Computed values

Crystal & Symmetry & Method & Result \\
\hline
monoclinic PbMo3O6(PO4)2 & P2_1/m & r2SCAN+U & energy of formation -2.13 eV per atom \\
BaPt3Ge2 & C2/m & r2SCAN & resistivity times mean free path along worst axis 53.8 ×10⁻¹⁶ Ω m² \\